| formula | symmetry | system | functional | remark | E_form [eV] |
|---|---|---|---|---|---|
| Ag1 Nb1 S4 Ta1 | - | point defect V(Nb)⁰ in a sheet, 28-atom host supercell, chemical potentials taken from the elemental phases | optB88-vdW | doubtful: it includes the strain energy of another functional's geometry | 4.62 |
| ordered CuIn0.5Al0.5S0.5Se1.5 | P1, triclinic | point defect Xe(i)⁰, 40-atom host supercell, chemical potentials taken from the elemental phases | optPBE-vdW | doubtful: it includes the strain energy of another functional's geometry | 4.84 |
| AlF3 | Pm-3m | neutral He interstitial, 64-atom cell, Al-rich | PBEsol | - | 0.19 |
| Sc7 Y1 | Fm-3m, cubic | point defect V(Y)⁰, 32-atom supercell, Y-rich conditions | OFR2 | doubtful: it includes the strain energy of another functional's geometry | 2.16 |